Computed values

formula & method & remark & energy at the penetration transition state, referenced to the free atom [eV] & E$_{TS}$ for penetration vs. adatom on the pristine sheet [eV] \\
\hline
one Sr atom on free-standing graphene with a divacancy whose 4 rim atoms are replaced by O & RPBE on r2SCAN+rVV10 geometries & the same calculation in r2SCAN+rVV10 missed its lab check; the highest hop lies on one face, not in the crossing & 0.15 & 0.51 \\